Crystal; Symmetry; System; Method; Result
C15 LuNi2; -; -0.8% strain applied along the [001] axis; PW91; density of states within about 0.2 eV of the Fermi level 0.671 states/eV per atom
SnPtS4; -; isolated sheet, isotropic in-plane strain of +1.2%; GGA-PBEsol; electron affinity 4.86 eV
CuAu-ordered InGaP2; P-4m2; -; GGA-PBE; volume 23.6 Å³/atom
TiTaNi2Si4; P2/m; -; GGA-PBE; volume 13.7 Å³/atom
CoCu; P2/m; -; GGA-PBE; "density of states within about 0.2 eV of the Fermi level 0.863 states/eV per atom; spin polarisation near the Fermi level -60.20 %; largest spin moment on one atom 1.659 μB"
Cd2AsI; R3m; -; PBE0; computed band gap 1.08 eV
MgZnO2; P-3m1; +2.4% uniaxial strain along [11-20]; r2SCAN+D3(BJ)-ATM; volume 9.5 Å³/atom
BiSbSe3; -; sheet, +2% biaxial strain in its plane; r²SCAN; "energy relative to the unstrained cell 6.346 meV/atom; mean in-plane stress, positive in tension 1.724 N/m"
Ti3SiO4; Imm2; -; SevenNet-l3i5 (machine-learned potential); formation energy -2.11 eV/atom
BiVSe4; Cm; -; SCAN; density of states within about 0.2 eV of the Fermi level 0.392 states/eV per atom
NbOS; Cmmm; -; GGA-PBEsol; "lattice constant a 6.710 Å; lattice constant b 8.546 Å; lattice constant c 3.172 Å; density 5.148 g/cm³; mean distance to the nearest neighbour 2.171 Å"
ordered Ge0.5Si0.5O2; Cmmm; ε_biax = +2% in the (001) plane; rigid-ion Morse (force field); volume 9.1 Å³/atom